Simulation summary

Task: estimate the DFT (r2SCAN) result for ZnNa4As2 (space group R-3m, No. 166) ((0001) biaxial strain, ε = -2.4%).
Answer: E(ε) − E(0) 5.685 meV atom⁻¹ and mean in-plane normal stress in the tension-positive convention -1.491 GPa

Q: What does PET-OMAD-S (machine-learned potential) give for SnPb4STe4 (space group R-3m, No. 166) ((10-10) biaxial strain, ε = -1%)?
A: The E(ε) − E(0) is 1.000 meV atom⁻¹ and the mean in-plane normal stress in the tension-positive convention is -0.521 GPa.

Q: What does PET-OMat-S (machine-learned potential) give for kesterite-type copper zinc tin sulfide ((001) biaxial strain, ε = -2.4%)?
A: The E(ε) − E(0) is 5.817 meV atom⁻¹ and the mean in-plane normal stress in the tension-positive convention is -1.934 GPa.

Q: What does GFN1-xTB (tight binding) give for SnSi2Ge3 (space group Cm, No. 8) ((001) biaxial strain, ε = -1%)?
A: The E(ε) − E(0) is 1.863 meV atom⁻¹ and the mean in-plane normal stress in the tension-positive convention is -1.209 GPa.

Task: estimate the r²SCAN+rVV10 result for 3R-WS2 (space group R3m) (+1% uniaxial strain along [11-20], other dimensions held).
Answer: E(ε) − E(0) 1.361 meV atom⁻¹ and tension-positive uniaxial stress 2.489 GPa

Task: estimate the DFT (r2SCAN) result for Li2MgHgF6 (space group R3) (+1% uniaxial strain along [0001]).
Answer: E(ε) − E(0) 0.225 meV atom⁻¹ and tension-positive uniaxial stress 0.640 GPa

Task: estimate the SOGGA result for ordered Sc0.75Ga0.25N (space group Cmmm, No. 65) (under biaxial strain of -1.5% in the (010) plane, other dimensions fixed).
Answer: E(ε) − E(0) 8.758 meV atom⁻¹ and mean in-plane normal stress in the tension-positive convention -8.766 GPa

Q: What does DFT (r2SCAN) give for ordered Sc0.5Al0.5N (space group P3m1, No. 156) (under biaxial strain of -2.4% in the (0001) plane, other dimensions fixed)?
A: The E(ε) − E(0) is 19.16 meV atom⁻¹ and the mean in-plane normal stress in the tension-positive convention is -10.49 GPa.

Q: What does DFT-PBEsol give for GaIn2P3 (space group P3m1, No. 156) ((0001) biaxial strain, ε = -0.75%)?
A: The E(ε) − E(0) is 1.298 meV atom⁻¹ and the mean in-plane normal stress in the tension-positive convention is -1.130 GPa.

Q: What does DFT-PBEsol give for NbTaAu2Ag4S8 (space group P-4m2, No. 115) ((001) biaxial strain, ε = -3%)?
A: The E(ε) − E(0) is 11.47 meV atom⁻¹ and the mean in-plane normal stress in the tension-positive convention is -2.516 GPa.

Q: What does PET-MAD-S 1.6 (machine-learned potential) give for FeSi-type AlPd ((001) biaxial strain, ε = +1%)?
A: The E(ε) − E(0) is 2.172 meV atom⁻¹ and the mean in-plane normal stress in the tension-positive convention is 2.394 GPa.

Task: estimate the DFT (r2SCAN) result for SnPbSSe (space group R-3m, No. 166) ((0001) biaxial strain, ε = -2%).
Answer: E(ε) − E(0) 5.578 meV atom⁻¹ and mean in-plane normal stress in the tension-positive convention -1.682 GPa